DFT results

Crystal	Space group	Theory	Computed band gap [eV]
PbHgF4	P4/mmm	hybrid DFT (HSE06)	3.25